First-principles data

1. CsAg3Te3 (space group Pm-3n): DFT (r2SCAN) magnetic moment 0.00 μB per atom
2. orthorhombic calcium hafnate (space group Pnma): DFT (r2SCAN) Debye mean of the sound speeds 4.22 km/s, highest sound speed in any direction 6.86 km/s, lowest sound speed in any direction 3.58 km/s, acoustic impedance of a polycrystal 46.1 MRayl, least lattice thermal conductivity at 300 K by Cahill's model 1.20 W/(m K)
3. La4GeTe3 (space group Cmmm): r²SCAN+rVV10 least plasma energy over polarisations 3.15 eV, ratio of the second-greatest to the greatest of the three principal plasma energies 0.99, share of sunlight that a flat surface absorbs 64 %, transmittance of daylight through a film 200 nm thick 0.00 %, plasmonic quality −ε1/ε2 at 555 nm 0.00, reflectance at 555 nm 27 %
4. Ti6ON2(210) surface (space group P4_2/mnm): DFT (r2SCAN) work function 3.94 eV
5. NaBaNb2O6 (space group P4/mmm): DFT (r2SCAN) resistivity at 300 K of a square wire 8 nm wide in r2SCAN, with any correction for spin-orbit coupling 30.3 μΩ cm, Drude lifetime of the electrons at 300 K 21.4 fs, phonon-limited resistivity at 77 K by Ziman's formula in r2SCAN, with any correction for spin-orbit coupling 0.95 μΩ cm, plasma energy in r2SCAN 3.74 eV, rise of the phonon-limited resistivity with temperature at 300 K in r2SCAN, with any correction for spin-orbit coupling 0.496 % per K, ratio of the highest to the lowest resistivity by direction in r2SCAN, with any correction for spin-orbit coupling 1.06
6. L12 titanium trialuminide: r²SCAN with the coupling to phonons Sommerfeld coefficient γ in r2SCAN, with any correction for spin-orbit coupling 6.54 mJ/(mol K²)
7. MgCd2O3 (space group P-3m1), (01-11) surface: DFT (r2SCAN) surface energy 1.02 J/m²
8. SrPb2O3 (space group Pnma): r²SCAN+rVV10 lattice thermal conductivity along a at 300 K by the Boltzmann equation in r2SCAN 6.28 W/(m K), lattice thermal conductivity along b at 300 K by the Boltzmann equation in r2SCAN 1.09 W/(m K), lattice thermal conductivity along c at 300 K by the Boltzmann equation in r2SCAN 3.07 W/(m K), free path beyond which half of the heat is carried at 300 K by the Boltzmann equation in r2SCAN 44.4 nm, mean lattice thermal conductivity with one isotope of each element at 300 K by the Boltzmann equation in r2SCAN 3.50 W/(m K), share of the heat-carrying phonons' scattering that is by four-phonon collisions at 300 K by the Boltzmann equation in r2SCAN 8.2 %
9. Y4NiS3(01-18) surface (space group R-3m), spin polarisation off: DFT (LDA) surface energy 0.91 J/m²
10. AgCu2PSe4 (space group I-42m): DFT (r2SCAN) bulk modulus 64 GPa
11. ScHf2N3 (space group P-3m1): r²SCAN, for the best-conducting or the mean polarisation energy of the lowest plasmon for the best-conducting or the mean polarisation 2.81 eV
12. Zr2NiCu (space group P2_1/m): DFT (r2SCAN) root-mean-square Fermi velocity 2.87 10⁵ m/s, plasma frequency along a 2.25 eV, plasma frequency along b 2.81 eV, plasma frequency along c 2.85 eV
13. Mg3CdTe4 (space group P-43m): HSE06, with r²SCAN's spin-orbit correction calculated band gap in the photodiode 2.50 eV
14. Cu2SiSe3 (space group Cc): optB88-vdW volume 21.4 Å³ per atom
15. ZrV3O9 (space group Cc): r²SCAN+U bulk modulus 35 GPa
16. Ba4Tm6O13 (space group Iba2): DFT (r2SCAN) bulk modulus 106 GPa
17. Sc3AlSi2 (space group Cmcm): DFT (r2SCAN) formation energy -0.73 eV per atom
18. Sc9Mg3O2 (space group P-3m1): r²SCAN+rVV10 volume 19.7 Å³ per atom
19. LaHo2S4 (space group Cmcm): Meep, on r²SCAN wire-grid extinction ratio at 365 nm 1.8 dB, wire-grid transmittance at 365 nm 94 %
20. Mn2InCr3Se8 (space group R-3m): DFT (r2SCAN) highest vibration at Γ, without the longitudinal shift 274 cm⁻¹, share of the strongest infrared line in the strength of all 50 %, strength of the strongest infrared line 1203 km/mol per formula unit, strength per volume of all the infrared lines 7.68 km/mol per Å³, frequency of the strongest infrared line 251 cm⁻¹
21. Ca5Ag2Bi(112) surface (space group I4/mcm): DFT (r2SCAN) surface energy 0.62 J/m²
22. CdSbSe2Cl (space group C2/m): hybrid DFT (HSE06) calculated band gap 1.85 eV
23. IrSbTe (space group P2_13): DFT (r2SCAN) shear modulus 89 GPa, Young's modulus 218 GPa
24. CuPt-ordered Ga2AsP (space group R3m): r²SCAN's bands fitted to HSE06's (with spin-orbit coupling) band gap of the bands used, in HSE06 with spin-orbit coupling 1.77 eV